Within optB86b-vdW, a parallel bilayer of WSi2N4 sliding from AbBcBbA BcCaCcB to AbBcBbA CaAbAaC stacking (under a vertical pressure of 2 GPa, sites lettered from the bottom, anions in capitals) (remark: not checked against measurements) is found to have a unit-cell parameter frozen at the single-layer value of 2.908 angstrom, a Δ(V_vac,top − V_vac,bottom) of -412.6 mV, a switchable 2D sheet polarization (half the size of the change in dipole per area normal to the plane) of 1.826 pC/m, an interlayer shear strength of 774 MPa, a 2D stiffness coefficient C11 of a single layer of 559.0 N/m and a 2D stiffness coefficient C12 of a single layer of 156.9 N/m. Within HSE06, V_Mg–Ga_Mg in magnesium oxide (MgO) (charge 0, spin 1/2, about Cs symmetry, nucleus: O with 5 Mg at 2.00 to 2.06 Å, 3.05 Å from the atom with the most spin, mean of 2 alike) (remark: HSE06, which gave the structure, may spread the hole too far) is found to have a ¹⁷O A_iso of -3.54 MHz, an anisotropic part b of the ¹⁷O hyperfine interaction (A∥ = a_iso + 2b) of -5.61 MHz, a ¹⁷O quadrupolar coupling constant CQ of 1.13 MHz, an asymmetry parameter of the electric-field-gradient (EFG) tensor of 0.41, an atomic spin population (Voronoi partitioning) of 0.032 electrons and a PAW-sphere s spin population of the atom of 0.001 electrons. the reaction Si2Cl6* → 2 SiCl3* on Ni/Si-terminated NiSi(111) precovered with 1.9 (EtCp) per nm² (supercell area of 1.54 nm²) was studied in harmonic transition-state theory on optB88-vdW//rev-vdW-DF2 (remark: the same calculation in rev-vdW-DF2 missed its lab check on clean surfaces' barriers; a lower path, on which other bonds change too, may exist; no saddle, and the path may rise further; may be too fast, as any rise to the separated fragments isn't counted), where its log₁₀ of the forward rate constant kf (s⁻¹) at 200 °C equals 3.1, its log₁₀ of the forward rate constant kf (s⁻¹) at 300 °C equals 5.1, its log₁₀ of the forward rate constant kf (s⁻¹) at 400 °C equals 6.5 and its log10(reaction probability per collision from the gas) at 300 °C, site blocking by the layer ignored equals -4.9. Al interstitial at the C-core Lomer dislocation in silicon carbide (SiC) (space group F4̄3m) (Burgers vector 1/2⟨110⟩, line along ⟨110⟩, glide plane (001), core structure: 5/7 ring, one defect per 12.3 Å of line) was studied in dielectric-dependent r2SCAN hybrid on r2SCAN geometries (remark: the same calculation in r2SCAN missed its lab check in Si; the crystal between the cell's cores is strongly sheared), where its segregation energy to the dislocation for charge state +3, sign chosen so that positive means attraction equals 2.07 eV. Within ωB97X-D3(BJ), the gas-phase oxidative addition Pt(CH3)2(CO) + N2H4 → Pt(CH3)2(NH2)2(CO) is found to have a N···N separation in the product (cleaved bond) of 2.70 angstrom, a Mayer BO of the ruptured N-N bond at the product geometry of 0.00, a length of the shorter newly formed Pt–N bond in the product of 1.98 angstrom, a Pt-N Mayer bond order of the shorter new bond in the product of 0.90, a Pt-N distance of the longer new bond in the product of 1.99 angstrom and a Pt-N Mayer bond order of the longer new bond in the product of 0.82. gaseous RuCl3(OH) (name: trichloro(hydroxo)ruthenium) was studied in binary-encounter-Bethe (BEB) theory on G0W0 levels//ωB97X-D3(BJ) (remark: not checked against measurements), where its σ_ion (total, electron impact, 10 eV) equals 0.0195 Å², its σ_ion (total, electron impact, 12 eV) equals 0.476 Å², its σ_ion (total, electron impact, 15 eV) equals 2.48 Å², its σ_ion (total, electron impact, 20 eV) equals 6.58 Å², its σ_ion (total, electron impact, 30 eV) equals 12.0 Å² and its σ_ion (total, electron impact, 50 eV) equals 16.5 Å². dissociation of adsorbed N₂H₄ into 2 adsorbed NH₂ on Ir(211) at a F precoverage of 12.8 nm⁻² (supercell area of 1.09 nm²) was studied in harmonic transition-state theory on rev-vdW-DF2 (remark: this method missed its lab check on clean surfaces' barriers; the layer rearranges into a higher form than its reference, and a lower one may exist), where its log₁₀ of the forward rate constant kf (s⁻¹) at 200 °C equals -0.5, its log₁₀ of the forward rate constant kf (s⁻¹) at 300 °C equals 2.0, its log₁₀ of the forward rate constant kf (s⁻¹) at 400 °C equals 3.8 and its base-10 logarithm of the per-site reverse rate constant in s⁻¹ at 300 °C and unit coverages equals 1.5. Within r2SCAN+rVV10, monolayer AlInSe₂Te in the α-In₂Se₃ structure (bottom to top: Se-Al-Te-In-Se) (AbCaB (6-fold/6-fold, centred middle anion) vs. polar phase with 4-fold metal at bottom, variable cell) (remark: not checked against measurements) is found to have an energy measured from that of the polar configuration of 17.95 meV per 5-atom cell. polar orthorhombic (Pca21) HfO2 with Ti on 12.5% of the cation sites ((111) film at -2% biaxial strain, one quasi-random Hf28Ti4O64 cell, uniform polarization reversal with the polar and spacer layers swapping roles) was studied in r2SCAN+rVV10, where its mean anion displacement relative to the cations equals 0.606 angstrom and its effective charge of an anion over its travel equals -1.97 e. An O vacancy with 2 La in place of 2 Hf beside it (charge 0; 1.6 Å into the amorphous HfO2 from the interface; nearest its centre are La at 1.7 Å, La at 1.7 Å and O at 2.0 Å) in a stack of amorphous HfO2 on amorphous In2O3 was studied in PBEsol on HSE06 geometries (remark: atoms' shifts narrowly missed their lab check; one small model of the interface; includes a wider rearrangement of the stack), where its defect-induced initial-state O 1s binding-energy shift for one atom 3.8 Å from the defect center (higher-valued of 2 site types at that distance) equals -0.13 eV, its defect-induced initial-state O 1s core-level shift for one atom 3.9 Å from the defect center equals -0.14 eV, its defect-induced initial-state In 3d core-level shift for one atom 3.9 Å from the defect center equals 0.38 eV, its defect-induced initial-state Hf 4f core-level shift for one atom 3.9 Å from the defect center equals 0.21 eV, its defect-induced initial-state O 1s core-level shift for one atom 4.1 Å from the defect center equals 0.08 eV and its defect-induced initial-state Hf 4f core-level shift for one atom 4.7 Å from the defect center equals -0.05 eV. Within r2SCAN molecular dynamics, one impact of a neutral 25 eV Ar atom on β-Si₃N₄(0001) with 6.0 NH₂ and 6.0 NH groups per nm², Cl-substituted at 4.0 NH₂ sites per nm² (incident at 0° to the surface normal, trajectory 1.45 Å from Cl (height 0.3 Å above the top) and 1.65 Å from H (depth 0.8 Å below the top), 0 K slab) (remark: one trajectory, not a mean) is found to have a max. Ar depth relative to the highest host atom (positive below, negative above) of 0.31 angstrom, a closest-approach distance r_min of the projectile to any chlorine atom of 1.95 angstrom, a closest-approach distance r_min of the projectile to any hydrogen atom of 1.80 angstrom, a closest-approach distance r_min of the projectile to any nitrogen atom of 1.84 angstrom, a closest-approach distance r_min of the projectile to any silicon atom of 2.26 angstrom and a highest recoil energy among the slab's silicon atoms of 2.29 eV. A surface Ni atom (bonded to 9 Ni, and to 2 C and Mo of the adsorbate; 0.1 Å above the adsorbate-free surface's top heavy atom) beside reacted Mo(CO)6 (split into C5MoO5 (on Ni) and CO (on Ni)) on bare Ni(111) surface (adsorbed at a surface density of 1.20 × 10¹⁴ per cm²) was studied in r2SCAN ΔSCF on r2SCAN+rVV10 geometries (remark: its lab check passed, but had no case like this; other products may be lower; about the mean of a spin-split line), where its nickel 2p3/2 core-electron binding energy shift (ΔCEBE) from the same level in the substrate equals 0.07 eV, its Ni 2p3/2 CLS in the initial-state approximation, relative to the substrate peak equals -0.24 eV and its final-state component of the Ni 2p3/2 CLS (referenced to the substrate line) equals 0.31 eV. Within r2SCAN-D4/SMD//B3LYP-D4 with 12 explicit outer waters, [Au(C₂H₇NO)(H₂O)₃]³⁺(aq) + C₂H₇NO(aq) ⇌ [Au(C₂H₇NO)₂(H₂O)]³⁺(aq) + 2 H₂O (ligand, in any protonation state: ethanolamine) (remark: the same calculation in ωB97M-V/SMD missed its lab check; the method's mean absolute error on like measurements is 2.9 log units) is found to have a log K for binding at 25 °C of 9.9. Within r2SCAN, Cu substituting on the Si site at the (211) twin interface in C11b-type MoSi₂ (0.85 nm² per solute atom) (remark: not checked against measurements) is found to have a fracture-surface segregation energy, lowest over the sites of both surfaces, relative to substitutional solute in bulk MoSi₂ (negative = attractive) of -0.41 eV. Within HISS, Hᵢ–Y_Zr in HZO (HfZrO₄) (space group Pc) (net spin moment: 1 μB for charge -1, 0 μB for charge -2, metastable defect configuration for charge -1) (remark: one charge is never the lowest (negative U); such values missed their lab check) is found to have a vertical transition energy for radiative electron capture, initial charge state -1 of 0.83 eV and a vertical absorption energy for exciting an electron from the defect at charge -2 to the conduction band of 5.52 eV. the reaction AlI3* → AlI2* + I* on Al-terminated θ-CuAl2(001) precovered with 2.2 dmap per nm² (1.83 nm² cell, dmap: 1-dimethylamino-2-propoxide) was studied in harmonic transition-state theory on optB88-vdW//rev-vdW-DF2 (remark: the same calculation in rev-vdW-DF2 missed its lab check on clean surfaces' barriers; the surface itself rearranges; may be too fast, as any rise to the separated fragments isn't counted), where its log₁₀ of the forward rate constant kf (s⁻¹) at 200 °C equals 11.1, its log₁₀ of the forward rate constant kf (s⁻¹) at 300 °C equals 11.4 and its log₁₀ of the forward rate constant kf (s⁻¹) at 400 °C equals 11.6. A C atom (in C2H6GaO; bonded to 3 H and C) of the adsorbed product of the step O-GaEt2* + H2O → O-GaEt(OH)* + C2H6 (earlier: GaEt3 binds at O-H and loses Et as C2H6) on surface-hydroxylated m-HfO₂(1̄11) (2.3 OH_t and 2.3 OH_br per nm²) (adsorbed at a surface density of 0.76 × 10¹⁴ per cm²) was studied in r2SCAN+rVV10 (remark: the product may have lower forms), where its internuclear distance of the carbon-hydrogen bond equals 1.09 angstrom, its d_C-C equals 1.53 angstrom and its vertical distance above the highest heavy atom of the adsorbate-free surface equals 2.7 angstrom. Within RPBE on rescaled r2SCAN geometries, a Fᵢ center in diniobium nitride (Nb₂N) (space group P3̄1m) (most stable configuration, F chemical potential from HF (reactant) and H₂ (product)) (remark: not checked against measurements) is found to have a heat of solution without zero-point correction of 2.66 eV and a dissolution energy with r2SCAN zero-point correction of 2.64 eV. Within TASK on r2SCAN geometries, ZnSe (F-43m) with Br on 6.25% of the Se sites (1.4×10²¹ cm⁻³) (periodic array of neutral dopants, at the undoped r2SCAN lattice, no spin-orbit coupling) (remark: the same calculation in HSE06 missed its lab check) is found to have an optical band gap widening of the undoped host with the same number of electrons in the rigid-band model of 1.339 eV, a rigid-band conductivity effective mass of the pure host at the same free-electron density of 0.431 mₑ and an unscreened plasma energy of the undoped host in the rigid-band approximation at the same electron concentration of 2.10 eV. Within DD-PBE0 on HSE06 geometries, Hᵢ–V_N in c-boron nitride (charge +1, spin 1/2, about C3v symmetry, nucleus: B with 4 N at 1.55 to 1.56 Å, 3.51 Å from the atom with the most spin, mean of 3 alike) is found to have a ¹¹B Fermi contact term A_iso of 6.72 MHz, a ¹¹B anisotropic hyperfine constant b (A∥ = a + 2b) of 1.00 MHz, a boron-11 quadrupole coupling constant (QCC) of -0.08 MHz and an atomic spin population (Voronoi partitioning) of 0.007 electrons. Within r2SCAN, an O atom (bonded to 2 Ga and 1 Zn; to 2 Ga and 2 Zn without the defect; 2.82 Å from the defect) at an O vacancy holding one H (charge -1; as H on metal; the missing O was bonded to 1 In, 1 Ga and 1 Zn; nearest metals Ga at 1.6 Å, Zn at 1.7 Å, In at 2.5 Å, Zn at 3.2 Å and Ga at 3.2 Å) in amorphous In-Ga-Zn oxide (In:Ga:Zn = 1:2:1) (remark: not checked against measurements; a learned potential made the glass; metals trap two of the electrons, and in HSE06 such forms are almost never as stable as charge +1; without the cell's charged background, about 0.2 eV higher per unit of positive charge; with the core hole its sign may differ) is found to have an initial-state O 1s core-level shift (CLS) from the mean O binding energy in the defect-free film of -0.58 eV and a change in the atom's initial-state O 1s binding energy on introducing the defect of -0.56 eV. a polar o-phase (Pca21) ZrO₂ (101) film with 8 layers of metal ions and vacuum on both sides (polar axis [001], 3 added O (peroxo) per side per 37 Å² cell) was studied in LDA on r2SCAN+rVV10 geometries (remark: not checked against measurements; includes the effect of the field from its faces' net charge; the bare film is only metastable), where its ΔE_rxn for bare film + O₂ → surface peroxide, per O added (negative if exothermic) equals -0.154 eV. Within HSE06 on r2SCAN geometries, an O atom (bonded to 4 In; 2.65 Å from the defect) at an O vacancy with one H 3.7 Å away (charge -1; as H on metal; the missing O was bonded to 4 In; the metals nearest to the vacant site are Ga at 1.7 Å, In at 1.7 Å, In at 1.8 Å, In at 3.2 Å and Zn at 3.6 Å) in amorphous indium gallium zinc oxide with an atomic ratio of In:Ga:Zn = 4:1:1 (remark: such values missed their lab check; a learned potential made the glass; it may ionize in a larger cell; metals trap two of the electrons, and in HSE06 such forms are almost never as stable as charge +1) is found to have a ¹⁷O quadrupolar coupling constant C_Q of -1.76 MHz. a polar o-phase (Pca21) HfO₂ (100) film with 6 layers of metal ions and vacuum on both sides (1×2 surface cell, polar axis c, bare, 1 Nb and 1 N replacing Hf and O respectively per 51 Å² cell, dopants one cation layer beneath the surface) was studied in one-shot HSE06 on r2SCAN+rVV10 orbitals and geometries (remark: not checked against measurements; the doped film is only metastable; the k-mesh can miss a band edge), where its IE (dopant-side face) equals 8.29 eV, its ionisation energy of the far face equals 8.45 eV, its electron affinity of the surface near the dopants equals 3.57 eV, its electron affinity χ on the far side of the film equals 3.73 eV and its calculated band-gap energy (counting any surface states) equals 4.72 eV.